CH3CH(CH2)NC(CH3)NC(CH2)CH3 adsorbed on Cu(111) was studied in rev-vdW-DF2, where its smallest bond length between C of the adsorbate and Cu of the surface equals 2.02 Å, its smallest bond length between N of the adsorbate and Cu of the surface equals 1.98 Å, its longest C-C bond length in the adsorbate equals 1.53 Å and its longest C–N bond in the adsorbed species equals 1.47 Å.